First-principles data

[RPBE] Ir(S) Σ11 (113)/[1-10] symmetric tilt grain boundary, fcc Ir host with S at the boundary, Γ = 1/0.86 atoms/nm² (remark: the same calculation in r2SCAN missed its lab check): min E_seg vs. substitutional solute in bulk Ir (E_seg < 0: segregation favored) = -0.80 eV